Ni3GeS (space group Pmc2_1) by r2SCAN meta-GGA → mean Bader basin volume (Ni) 11.5 Å³, mean Bader basin volume (Ge) 15.1 Å³, mean Bader basin volume (S) 17.8 Å³